1. Fe4B in P4/mbm, tetragonal, j: 0.4, double counting: fixed, kelvin: 600: PBEsol+DMFT at 600 K with J = 0.4 eV and a fixed double counting, paramagnetic paramagnet's gap by DMFT 0.0 eV, paramagnet's largest lasting local moment along one axis by DMFT 1.4 μB, largest instantaneous local moment along one axis by DMFT 2.03 μB
2. Ni4Mn4Li3Ge4 in P-43m, cubic, double counting: fixed, kelvin: 600: PBEsol+DMFT at 600 K with a fixed double counting, paramagnetic paramagnet's gap by DMFT 0.0 eV, paramagnet's largest lasting local moment along one axis by DMFT 3.5 μB, largest instantaneous local moment along one axis by DMFT 3.67 μB